compound & symmetry & system & theory & remark & result \\
\hline
BN (boron nitride) & F$\bar{4}$3m & tungsten hopping between interstitial positions, path: the lowest for long-range travel, charge +2 & PBEsol & a rival form or path lies close; not checked against measurements & migration volume (positive if pressure raises the barrier) -1.9 Å³; slope of the migration barrier with tensile biaxial strain in the (001) plane (minimum over orientations) 52 meV/%; slope of the migration barrier with tensile biaxial strain in the (001) plane (maximum over orientations) 80 meV/%; slope of the migration barrier with tensile strain under uniaxial stress along [110] (minimum over orientations) -6 meV/%; slope of the migration barrier with tensile strain under uniaxial stress along [110] (maximum over orientations) 86 meV/% \\
Si$_{0.5}$Ge$_{0.5}$(100)-(2×1), initially with one Cl on each dimer atom, in which 1.6 Cl per nm² have been swapped for F & - & surface area of 1.23 nm² per cell & rev-vdW-DF2//r²SCAN+rVV10 & one random arrangement of the alloy; r2SCAN+rVV10 missed its lab check on level shifts & shift of the vacuum level from the unmodified surface (against the potential deep in the slab) 0.14 eV \\
triply charged cation [Ru(CH$_{5}$N)(H$_{2}$O)$_{5}$]³⁺ in water & - & octahedral, doublet, ligand bound by 1 amine N; ligand, in any protonation state: methylamine & B3LYP-D4/C-PCM with no outer waters & - & O-H bond length of the most positive H 0.974 Å; zero-point energy 522.0 kJ/mol; coordination number of Ru 6 \\
amorphous indium zinc oxide with an atomic In:Zn ratio of 1:3 & - & Zn atom (bonded to 4 O; 3.29 Å from the defect) at interstitial H (charge -1; as H on metal; nearest metals Zn at 1.7 Å, Zn at 1.8 Å, In at 2.7 Å, Zn at 2.7 Å and Zn at 2.9 Å) & HSE06 on r²SCAN geometries & such values missed their lab check; a learned potential made the glass; usually not the lowest form at this charge & quadrupole coupling C_Q of ⁶⁷Zn -16.9 MHz \\
p(2×2) asymmetric-dimer reconstruction of clean Si(100) & - & surface Si atom (bonded to 3 Si, and to Zn of the adsorbate; 0.2 Å below the adsorbate-free surface's top heavy atom) beside reacted ZnMe2 (split into CH3Zn (on Si) and CH3 (on Si)), areal coverage of 0.85 per square nanometer & PBEsol ΔSCF on r²SCAN+rVV10 geometries & its lab check passed, but had no case like this; other products may be lower & core-level Si 2p3/2 binding energy (from the vacuum level of the adsorbate-free surface, calibrated to one measured line) 104.06 eV; core-level Si 2p3/2 binding-energy shift (relative to the substrate's own line) -0.28 eV \\
Al(CH3)3 adsorbed on Ru(10-15) & - & - & r²SCAN+rVV10//rev-vdW-DF2 & the same calculation in rev-vdW-DF2 missed its lab check; some starts fell apart, so it may be short-lived & adsorption energy (negative if bound) -3.07 eV; formation energy (against Al(s), CH4(g) and H2(g)) -0.89 eV \\
perovskite SrTiO3 with 1 W for Ti and 1 Sr vacancy in 4 formula units & - & lowest arrangement found, stress-free, space group P1, pseudocubic axes a ≤ b ≤ c & PBEsol & the same calculation in PBEsol on the r2SCAN+rVV10 structure missed its lab check & optical permittivity along a 6.22; optical permittivity along b 6.18; optical permittivity along c 5.98 \\
LaF$_{3}$(0001) slab & - & reaction La* + 3 F* + 2 HNMe2(g) → La vacancy + LaF(NMe2)2(g) + 2 HF(g) at a top La atom (originally bonded to 9 F), surface area of 1.33 nm² per cell & ωB97M-V//r²SCAN+rVV10 & r2SCAN+rVV10 missed its lab check on which materials etch & overall reaction energy per atom removed 9.59 eV \\